Computed values

formula, space group, method, result
Ag1 Br6 Rb1 Re1, P-31c, r2SCAN+rVV10, n(Rb 4p) per atom summed over filled states 6.0; VBM-referenced center of mass of the occupied Rb 4p partial DOS -10.09 eV; n(Ag 4d) per atom summed over filled states 9.9; VBM-referenced center of mass of the occupied Ag 4d partial DOS -1.94 eV; n(Re 5d) per atom summed over filled states 5.1; VBM-referenced center of mass of the occupied Re 5d partial DOS -2.96 eV
Al1 Cu1 Te2, Pm, r2SCAN+rVV10, n(Cu 3d) per atom summed over filled states 9.8; VBM-referenced center of mass of the occupied Cu 3d partial DOS -2.77 eV; n(Al 3p) per atom summed over filled states 2.0; n(Te 5s) per atom summed over filled states 1.7; VBM-referenced center of mass of the occupied Te 5s partial DOS -11.45 eV; n(Te 5p) per atom summed over filled states 4.4
Fe5 O24 P6 Te1, P1, r2SCAN+U, n(Te 5p) per atom summed over filled states 1.6; VBM-referenced center of mass of the occupied Te 5p partial DOS -7.96 eV; n(O 2p) per atom summed over filled states 5.1; VBM-referenced center of mass of the occupied O 2p partial DOS -4.17 eV
LaPt2In5, Immm, DFT-r2SCAN, n(In 5s) per atom summed over filled states 1.1; normalized first moment of the occupied In 5s projected density of states about EF -6.15 eV; n(In 5p) per atom summed over filled states 2.1; normalized first moment of the occupied In 5p projected density of states about EF -3.73 eV
Cu2 Hf1 Ti1 Zr2, P4mm, DFT-r2SCAN, n(Hf 5d) per atom summed over filled states 3.2; normalized first moment of the occupied Hf 5d projected density of states about EF -1.92 eV; n(Zr 4d) per atom summed over filled states 3.2; normalized first moment of the occupied Zr 4d projected density of states about EF -1.66 eV; n(Ti 3d) per atom summed over filled states 2.9; normalized first moment of the occupied Ti 3d projected density of states about EF -1.51 eV
K5 Pa3 Te8, R-3m, r2SCAN+rVV10, n(K 3p) per atom summed over filled states 6.0; VBM-referenced center of mass of the occupied K 3p partial DOS -14.84 eV; n(Pa 6d) per atom summed over filled states 2.4; n(Pa 5f) per atom summed over filled states 1.9; VBM-referenced center of mass of the occupied Pa 5f partial DOS -0.86 eV; n(Te 5s) per atom summed over filled states 1.7
Al23 Gd4 Ni6, C2/m, DFT-r2SCAN, n(Al 3p) per atom summed over filled states 2.2; normalized first moment of the occupied Al 3p projected density of states about EF -3.80 eV
Au2 Mg1 Sr2, P4/mbm, DFT-r2SCAN, n(Au 5d) per atom summed over filled states 9.9; normalized first moment of the occupied Au 5d projected density of states about EF -4.82 eV